crystal & space group & functional & K$_0$ [GPa] \\
\hline
tetragonal PtCo$_4$Ti$_5$ & P4/mmm, tetragonal & SevenNet-0 (machine-learned potential) & 164 \\